Calculated properties

YPt2Al (R-3m), neutral Al-on-Pt antisite, 32-atom cell by r²SCAN -> density of states within about 0.4 eV of the Fermi level 0.448 states/eV per atom
La4Ge2As (I-42d), silicon-on-germanium substitution (Si_Ge), 1 in every 8 substituted by DFT-LDA -> density of states within about 0.4 eV of the Fermi level 0.692 states/eV per atom